Relaxed structures from a DFT study of these cases:
- an O vacancy with 2 N in place of 2 O beside it near the interface of amorphous HfO2 on amorphous In2O3
- an O vacancy near the interface of amorphous HfO2 on amorphous In2O3

They can include metastable forms and reference structures, such as a clean host or a free molecule. Learned potentials proposed many of the starting structures, and made any amorphous part.

A periodic cell (Hf40In52O158), relaxed in r2SCAN:
250
Lattice="11 0 0 0 11 0 0 0 26.2338" pbc="T T T"
Hf 5.445 5.713 0.115
O 6.044 9.615 0.081
O 9.568 7.201 0.216
Hf 7.704 8.264 0.155
O 3.712 6.713 0.319
O 1.046 0.905 0.525
In 9.828 0.237 0.644
O 10.859 4.624 0.55
O 7.763 0.906 0.733
O 2.634 3.768 0.88
In 1.688 5.741 0.879
O 2.832 9.836 1.094
In 5.731 0.425 1.313
In 0.73 2.896 1.312
O 3.801 1.417 1.519
O 6.295 7.344 1.489
In 4.303 8.413 1.531
O 8.673 9.342 1.641
O 9.877 2.005 1.908
O 5.449 4.723 1.884
In 10.749 8.409 1.899
In 7.933 2.953 2.015
O 1.611 7.471 2.146
In 2.151 0.248 2.469
O 6.147 2.035 2.64
In 4.255 3.143 2.678
O 8.204 4.915 2.734
O 1.065 4.933 2.909
O 5.403 9.973 2.894
O 0.201 10.275 3.023
O 1.35 2.055 3.218
In 6.377 5.99 3.299
In 7.358 9.277 3.253
O 4.284 7.407 3.446
In 10.073 5.331 3.502
O 10.091 7.448 3.676
In 10.258 1.56 3.937
In 2.349 6.533 3.855
O 8.247 2.264 4.171
O 3.562 4.527 4.165
O 7.132 7.601 4.37
O 2.666 10.65 4.477
In 1.658 3.642 4.612
In 6.4 1.123 4.669
O 4.412 2.032 4.657
O 10.514 3.56 4.786
In 4.197 9.073 4.798
O 7.886 10.571 4.786
In 0.786 9.683 5.016
O 6.421 4.983 5.27
O 2.241 8.148 5.305
In 8.946 7.614 5.478
O 1.449 5.623 5.606
O 9.219 5.58 5.633
O 10.664 0.548 5.677
In 8.278 3.669 5.734
In 4.812 3.718 5.873
O 5.13 10.636 5.986
In 3.278 0.868 6.168
O 6.721 2.406 6.433
O 1.891 2.588 6.409
O 10.33 8.938 6.416
O 4.626 7.9 6.611
In 8.94 10.585 6.615
In 10.859 5.007 6.842
In 6.105 6.396 6.869
In 2.733 6.761 6.999
O 7.572 7.999 7.06
O 4.277 5.215 7.313
In 0.354 1.644 7.497
O 4.243 2.325 7.509
O 9.748 3.255 7.507
O 1.87 10.917 7.576
In 5.685 9.413 7.767
O 7.425 10.786 8.094
In 6.028 1.411 8.188
O 1.569 5.026 8.174
O 10.138 0.162 8.347
O 7.287 5.337 8.404
O 1.592 7.713 8.432
In 2.95 3.587 8.53
O 9.882 6.076 8.472
In 0.451 9.419 8.495
O 4.645 10.899 8.872
In 8.225 7.374 8.993
O 6.047 7.929 9.198
O 1.507 2.137 9.346
In 9.06 4.065 9.377
In 2.748 0.318 9.623
In 0.677 6.216 9.609
O 9.685 8.833 9.607
O 6.489 2.6 9.802
In 6.068 4.697 9.907
In 8.741 10.97 9.943
O 4.128 3.996 10.22
O 1.445 9.906 10.411
O 9.411 1.966 10.541
O 10.725 4.565 10.531
O 6.723 10.968 10.855
In 0.42 2.683 11.125
O 3.488 7.221 11.109
O 7.932 7.408 11.132
O 7.912 4.362 11.188
In 5.519 7.894 11.165
In 5.124 2.11 11.307
O 3.349 1.183 11.471
O 0.598 7.043 11.495
O 5.73 5.827 11.644
In 9.811 8.2 11.725
In 2.081 8.548 11.857
O 9.062 10.161 11.917
O 1.891 4.187 12.021
In 3.68 5.278 11.976
O 6.759 0.884 12.062
In 8.358 2.601 12.323
In 7.707 5.93 12.602
O 0.767 1.38 12.831
In 0.183 5.336 12.854
O 4.505 3.386 12.961
O 10.189 3.518 12.979
O 5.937 8.522 13.108
In 2.699 2.333 13.24
In 7.311 10.081 13.188
O 0.398 9.009 13.328
O 9.545 6.778 13.381
O 3.252 8.834 13.548
In 10.372 10.783 13.46
O 8.991 1.23 13.857
O 6.974 2.981 13.908
O 4.046 5.862 14.12
O 6.87 5.602 14.425
O 1.449 3.699 14.514
O 8.943 9.368 14.514
O 3.473 0.868 14.555
Hf 10.967 2.411 14.643
O 0.812 6.332 14.642
Hf 5.417 4.053 14.734
Hf 4.636 7.936 14.817
In 2.194 10.205 14.75
O 6.7 10.997 14.993
Hf 10.57 7.97 15.136
O 0.48 0.443 15.311
Hf 7.716 1.817 15.524
O 9.315 3.046 15.466
Hf 2.431 5.413 15.489
O 6.432 8.099 15.848
O 1.33 8.668 15.83
O 3.532 3.699 15.876
O 3.937 9.563 15.995
Hf 4.778 0.501 16.122
O 5.756 2.36 16.069
Hf 7.514 6.301 16.257
O 3.433 7.045 16.297
O 9.225 5.314 16.444
Hf 7.951 9.673 16.395
O 5.747 5.09 16.502
O 8.971 7.724 16.51
O 8.815 0.571 16.719
O 0.448 2.52 16.799
O 10.188 9.607 16.864
Hf 9.658 3.669 17.348
O 1.751 4.997 17.33
O 6.151 10.6 17.38
O 3.453 1.113 17.5
O 7.781 2.964 17.536
Hf 2.479 8.379 17.545
Hf 10.878 0.438 17.554
Hf 2.469 3.051 17.586
O 0.628 7.423 18.011
Hf 6.2 3.994 18.055
O 1.519 10.199 18.084
O 7.286 5.78 18.271
O 7.855 9.011 18.409
O 4.351 3.327 18.509
Hf 9.89 8.499 18.553
O 3.805 9.327 18.84
O 9.894 1.891 18.882
O 10.637 4.478 18.905
O 1.404 1.622 19.003
Hf 5.981 9.641 19.102
O 2.966 6.756 19.242
Hf 1.125 5.881 19.264
Hf 2.902 0.164 19.35
O 10.041 10.352 19.379
O 2.165 3.95 19.603
O 5.675 7.746 19.735
O 4.985 0.228 19.843
O 9.232 7.039 19.818
Hf 0.27 2.984 20.137
O 6.059 4.482 20.096
Hf 7.247 6.459 20.154
Hf 8.855 0.791 20.329
Hf 4.071 3.572 20.459
O 7.181 1.956 20.554
O 0.599 7.585 20.618
O 7.19 10.357 20.834
O 3.445 1.749 20.91
Hf 4.08 7.029 20.881
O 0.37 5.003 21.204
O 1.917 10.582 21.187
O 9.597 2.546 21.294
O 8.433 5.22 21.366
Hf 5.714 0.851 21.583
O 3.484 5.116 21.654
O 5.763 6.412 21.76
Hf 9.969 6.643 21.788
Hf 7.478 3.568 21.857
O 7.965 7.743 21.896
O 1.041 2.518 22.035
Hf 1.174 8.923 21.98
O 5.389 2.906 22.142
O 9.395 0.18 22.167
O 3 7.931 22.273
O 10.187 8.656 22.624
O 4.295 10.935 22.678
Hf 2.527 1.123 22.772
Hf 8.132 9.621 22.78
Hf 1.286 4.505 23.024
O 0.606 6.541 23.213
Hf 10.268 1.814 23.25
O 6.857 0.301 23.392
O 8.282 2.662 23.423
O 6.657 4.697 23.397
Hf 6.889 6.757 23.433
Hf 4.577 4.501 23.5
O 3.044 2.965 23.586
O 6.284 8.786 23.595
O 0.852 0.558 23.762
O 9.13 6.375 23.818
O 10.768 3.741 24.037
O 1.348 8.963 24.02
O 2.696 5.289 24.233
O 4.889 6.437 24.246
Hf 2.828 7.319 24.421
Hf 5.17 10.314 24.476
Hf 10.537 7.915 24.703
O 8.636 9.038 24.713
O 3.19 0.611 24.792
O 9.426 1.069 24.977
O 3.654 9.074 25.015
Hf 7.523 1.818 25.1
O 4.972 3.968 25.419
In 9.342 4.962 25.431
O 5.565 1.2 25.481
O 7.144 6.48 25.504
Hf 1.845 10.306 25.563
O 1.221 7.144 25.66
In 3.619 2.392 25.799
O 7.932 3.554 26.118
O 10.953 9.53 26.212
